Task: estimate the r2SCAN meta-GGA result for Co₅MnO₁₂ (C2/m, no. 12).
Answer: net magnetic moment μ 0.44 μB per atom

Task: estimate the GGA-PBEsol result for iron oxyfluoride (FeOF) (Pmn2₁, no. 31) (biaxially strained by -3.6% in the (001) plane).
Answer: net magnetic moment μ 0.00 μB per atom

Q: What does GGA-PBE give for Ba₂Co₅Si₄ (Cmce, no. 64)?
A: The net magnetic moment μ is 0.00 μB per atom.

Q: What does PBE+D3(BJ) give for BiVSe₄ (P6̄m2, no. 187) (shear strain of +4.5% between the [112̄0] and [0001] directions)?
A: The net magnetic moment μ is 0.16 μB per atom.

Q: What does PBE+U give for HCrO₂ (Pnma, no. 62)?
A: The net magnetic moment μ is 0.75 μB per atom.

Task: estimate the GGA-PBE result for HfMn₆Si₆ (P6/mmm, no. 191).
Answer: net magnetic moment μ 0.79 μB per atom

Q: What does GGA-PBEsol give for IrCo (R3̄m, no. 166) (biaxially strained by -1% in the (0001) plane)?
A: The net magnetic moment μ is 0.00 μB per atom.

Task: estimate the DFT-LDA result for RbKMnF₄ (I4mm, no. 107) (biaxially strained by +3% in the (100) plane).
Answer: net magnetic moment μ 0.71 μB per atom

Q: What does HSE06 hybrid DFT give for Cs2DyCuCl6 (Fm-3m)?
A: The net magnetic moment μ is 0.50 μB per atom.

Q: What does PBE+U give for sodium chromite (NaCrO₂) (C2/m, no. 12) (biaxially strained by +1.5% in the (001) plane)?
A: The net magnetic moment μ is 0.00 μB per atom.

Task: estimate the PW91 result for MnWF6 (R-3) (+1.6% biaxial strain in the (0001) plane, other dimensions held).
Answer: net magnetic moment μ 0.38 μB per atom

Q: What does MS2 give for La₂TiFeO₆ (R3̄, no. 148)?
A: The net magnetic moment μ is 0.01 μB per atom.

Q: What does GGA-PBEsol give for Ni₃Zn (Pm3̄m, no. 221) (at the lattice parameters of Ni₃Si)?
A: The net magnetic moment μ is 0.31 μB per atom.

Task: estimate the revPBE result for BaNi₂P₂O₈ (R3̄, no. 148).
Answer: net magnetic moment μ 0.00 μB per atom

Task: estimate the GGA-PBE result for SrCoSn (Pnma, no. 62).
Answer: net magnetic moment μ 0.12 μB per atom

Q: What does GGA-PBEsol give for Sr₂TiRuO₆ (I4/m, no. 87) (under uniaxial strain of +1.5% in the [001] direction)?
A: The net magnetic moment μ is 0.20 μB per atom.

Q: What does DFT-LDA give for Fe₂RuGa (Fm3̄m, no. 225)?
A: The net magnetic moment μ is 1.17 μB per atom.

Task: estimate the GGA-PBE result for Ti₂CrAg₂ (I4/mmm, no. 139) (external pressure of 7.5 GPa).
Answer: net magnetic moment μ 0.76 μB per atom

Q: What does SCAN give for NaTiNBr (R3m, no. 160) (ε_biax = +3% in the (0001) plane, all other strains zero)?
A: The net magnetic moment μ is 0.25 μB per atom.

Task: estimate the rSCAN result for LiCrPBr (P3m1, no. 156).
Answer: net magnetic moment μ 0.75 μB per atom

Q: What does WC give for MnFeCo₆ (P4/mmm, no. 123)?
A: The net magnetic moment μ is 1.65 μB per atom.

Q: What does GGA-PBEsol give for TiTaO₄ (Cmmm, no. 65) (external pressure of 5 GPa)?
A: The net magnetic moment μ is 0.07 μB per atom.

Task: estimate the DFT-LDA result for CuCrTe₂ (P4̄m2, no. 115) (under uniaxial strain of +2% in the [100] direction).
Answer: net magnetic moment μ 0.75 μB per atom

Q: What does GGA-PBE give for manganese distannide (MnSn₂) (I4/mcm, no. 140) (biaxially strained by -2.25% in the (100) plane)?
A: The net magnetic moment μ is 0.63 μB per atom.

Q: What does HSE03 give for ScGdO3 (P3m1)?
A: The net magnetic moment μ is 1.40 μB per atom.

Task: estimate the PBE+U result for Bi₃Cr₂MnO₉ (Cmc2₁, no. 36).
Answer: net magnetic moment μ 0.67 μB per atom

Task: estimate the r2SCAN meta-GGA result for Rb3V3O8 (P-3m1).
Answer: net magnetic moment μ 0.14 μB per atom

Q: What does rev-vdW-DF2 give for MnSbO3 (P4mm)?
A: The net magnetic moment μ is 0.00 μB per atom.

Task: estimate the r2SCAN meta-GGA result for MnCu₂Hf₂F₁₄ (P1, no. 1).
Answer: net magnetic moment μ 0.36 μB per atom

Task: estimate the PBE+U result for H₂InFeO₄ (Pm, no. 6).
Answer: net magnetic moment μ 0.00 μB per atom

Task: estimate the r2SCAN meta-GGA result for NbCoAl₂ (P4/mmm, no. 123) (ferromagnetic).
Answer: net magnetic moment μ 0.46 μB per atom

Task: estimate the SCAN result for Ru3Co (P-6m2).
Answer: net magnetic moment μ 0.38 μB per atom